First-principles data

## ScAl6GaN8 (P3m1)
PET-MAD-S 1.6 (machine-learned potential) results
G_VRH: 94.28 GPa
VRH Young's modulus: 242.1 GPa
second-order elastic constant C11: 348.9 GPa
second-order elastic constant C12: 118.4 GPa
second-order elastic constant C13: 101.5 GPa
second-order elastic constant C33: 342.6 GPa

## In3B3N4P2 (Amm2), at 15 GPa
vdW-DF-cx results
density of states N(E) averaged over approximately EF ± 0.4 eV: 0.205 states/eV per atom

## Fe4Ni3Mn (Pmmm)
HISS results
remark: doubtful: it relaxed to a cell whose proportions differ from the given one's by over 8%
density of states N(E) averaged over approximately EF ± 0.2 eV: 0.265 states/eV per atom
spin polarization near EF: -19.68 %
maximum site-projected spin moment: 4.124 μB

## AgSn2Se3 (C2/m), ordered C2/m structure
SCAN+rVV10 results
remark: doubtful: it includes the strain energy of another functional's geometry
relative energy E_rel (reference: Immm ordering): 5.061 meV/atom

## FePt2Ni (P4/mmm), +0.75% biaxial strain parallel to (001)
PET-OMat-S (machine-learned potential) results
energy difference ΔE with respect to the unstrained lattice: 1.089 meV/atom
mean in-plane stress σ∥ (positive = tensile): 1.711 GPa

## Cu3CdO4 (R-3m)
DFT-r2SCAN results
cell volume per atom: 10.2 A^3/atom

## WV3C2N2 (P-6m2)
DFT-HSE06 results
magnetic moment: 0.43 μ_B/atom

## Ag2CuIn (P4/mmm)
MGGAC results
density of states N(E) averaged over approximately EF ± 0.2 eV: 0.277 states/eV per atom

## Mo2VSi2 (P4/mbm), -1.2% biaxial strain parallel to (001)
DFT (LDA) results
density of states N(E) averaged over approximately EF ± 0.2 eV: 0.853 states/eV per atom

## LaSc3As4Te4 (Pm)
MACE-MPA-0 (machine-learned potential) results
enthalpy of formation: -1.03 eV atom⁻¹

## CrPt2Cd (P4/mmm), +2.4% uniaxial strain along [110]
PBEsol+DMFT results
largest screened d-shell local moment in the paramagnetic phase: 3.549 μB
highest instantaneous on-site magnetic moment of the d electrons: 3.780 μB

## LiUO3 (R-3c)
DFT-r2SCAN results
remark: doubtful; without LO-TO splitting
highest optical phonon frequency at Γ: 749 cm⁻¹

## CH4N2Se (P-421m), +3% biaxial strain in the (001) plane, other dimensions held
HSE06+D3 results
computed min. direct gap: 4.775 eV

## Hf5In11 (P4mm)
DFT-PBEsol results
cell volume per atom: 21.3 A^3/atom

## Ta5Mn4Ni (P4/mmm)
MACE-MPA-0 (machine-learned potential) results
second-order elastic constant C44: 84.93 GPa
ν_VRH: 0.329
vL (polycrystal): 5.053 km s⁻¹
S-wave velocity of the polycrystalline material: 2.552 km s⁻¹
Debye temperature from elastic constants: 350.6 K

## Ba2SnTiO6 (P4/mmm), initial symmetry Pmm2
DFT (LDA) results
total energy with respect to the P4/mmm structure: 0.00 meV/atom

## Fe6NiIrAl8 (I4/mmm)
DFT-PBEsol results
enthalpy of formation: -0.49 eV atom⁻¹

## AlOCl, two-dimensional crystal, in the VOCl lattice
DFT-r2SCAN results
electron affinity χ: 2.33 eV

## Mg6SnAl (P4/mmm), +0.5% biaxial strain parallel to (100)
DFT-r2SCAN results
cell volume per atom: 21.4 A^3/atom

## trigonal K2GeF6, +1.2% biaxial strain parallel to (0001)
DFT-PBEsol results
relative change in the (0001) interplanar spacing: -0.697 %

## MgGeH6 (R-3)
WC results
cell volume per atom: 8.7 A^3/atom

## SrHOI (P6_3mc)
DFT-r2SCAN results
cell volume per atom: 22.8 A^3/atom

## Pb2BiTaO6 (P4/mmm), at 4 GPa
DFT-PBEsol results
density of states N(E) averaged over approximately EF ± 0.2 eV: 0.216 states/eV per atom

## UNi2B2C (I4/mmm)
PBEsol+SOC results
density of states N(E) averaged over approximately EF ± 0.4 eV: 0.984 states/eV per atom
maximum site-projected spin moment: 0.792 μB
max. abs. orbital moment on a single atom: 1.027 μB

## SbBTe (R-3m)
r2SCAN+rVV10 results
enthalpy of formation: 0.56 eV atom⁻¹

## Nb2CoZn (P4/mmm)
DFT-PBEsol results
lowest zone-centre optic mode frequency (negative when imaginary): 135.7 cm⁻¹

## C22H32Se4 (P-1)
r2SCAN+D3(BJ)-ATM results
lowest zone-centre optic mode frequency (negative when imaginary): 34.27 cm⁻¹

## WRu8 (I4/mmm)
BEEF-vdW results
density of states N(E) averaged over approximately EF ± 0.2 eV: 1.169 states/eV per atom

## Co8Ge (I4/mmm)
OFR2 results
remark: doubtful: it includes the strain energy of another functional's geometry
enthalpy of formation: 0.00 eV atom⁻¹

## NaBiSn2O6 (P4/mmm)
DFT-r2SCAN results
remark: doubtful
harmonic mean of the directional hole effective masses: 1.592 m_e

## VCo6Ge (P4/mmm)
DFT-PBEsol results
density of states N(E) averaged over approximately EF ± 0.2 eV: 1.204 states/eV per atom
spin polarization near EF: -53.62 %
maximum site-projected spin moment: 1.481 μB

## Ba2IrO6 (Fm-3m)
HISS results
cell volume per atom: 15.0 A^3/atom